{"formula": "Sr3P6O6N8", "sg": "No. 147", "case": "vacant nitrogen site (Va_N), site 6g at 0.03 0.33 0.39, in equilibrium with the phases into which the crystal would decompose", "xc": "r²SCAN with HSE06 band edges", "remark": "further charges may be stable", "energy of formation for net charge +1 with the electron chemical potential at the VBM [eV]": -0.79, "energy of formation for net charge 0 with the electron chemical potential at the VBM [eV]": 2.50, "energy of formation for net charge -1 with the electron chemical potential at the VBM [eV]": 5.50, "energy of formation for net charge -2 with the electron chemical potential at the VBM [eV]": 9.91, "energy of formation for net charge -3 with the electron chemical potential at the VBM [eV]": 14.92}
{"formula": "Cu2MgLa", "sg": "No. 194", "case": "(10-11) surface plane, La termination above Cu", "xc": "r2SCAN meta-GGA", "WF [eV]": 2.42}
{"formula": "TiTlLi3S4", "sg": "No. 215", "case": "fluorine-on-sulfur substitution (F_S), in the growth that favours it most", "xc": "r²SCAN+rVV10 with HSE06 band edges", "formation energy for EF in the middle of the band gap [eV]": 1.14}
{"formula": "O3-RhNaO2", "case": "rhodium self-interstitial (Rh_i)", "xc": "HSE06 hybrid DFT", "transition level ε(+/2+) measured from the VBM [eV]": 0.33, "transition level ε(+/2+) measured down from the CBM [eV]": 2.88, "transition level ε(0/+) measured from the VBM [eV]": 1.88, "transition level ε(0/+) measured down from the CBM [eV]": 1.34, "transition level ε(-/0) measured from the VBM [eV]": 2.93, "transition level ε(-/0) measured down from the CBM [eV]": 0.29}